CuF₆Ge [P1̄, #2], (001)-plane biaxial strain: -1.5%
functional: hybrid DFT (HSE06)
volume per atom: 12.3 Å³/atom

MgCd2WO6 [R3], +3% shear strain between [0001] and [11-20]
functional: DD-r2SCANH+SOC
calculated lowest direct band-gap energy E_dir: 4.763 eV